| Compound | Space group | Theory | Remark | Result |
|---|---|---|---|---|
| Tb4Y12As15Te | #229 | r²SCAN+rVV10 | 4f moments left out | net magnetic moment μ 0.00 Bohr magnetons per atom |
| KCoGa6 (001) surface | #123 | r²SCAN+rVV10 | - | vacuum work function 2.02 eV |
| CaCoP | #62 | r2SCAN | - | B0 58 GPa |
| MgMoN2 (10-13) surface | #194 | r2SCAN | - | surface formation energy 2.86 J m-2 |
| Y2(CN2)3 | #12 | r2SCAN | - | B0 66 GPa |
| La3Cu2Sb4 (110) surface | #122 | r2SCAN | - | surface formation energy 0.89 J m-2 |
| Ti2TaMoC4 | I-4m2 | r2SCAN | - | calculated E_gap 0.00 eV |
| Sr3Al(BO3)3 | #148 | r2SCAN | - | stabilisation energy of the self-trapped hole relative to the delocalised hole 0.89 eV; ε_STH − ε_VBM 2.21 eV |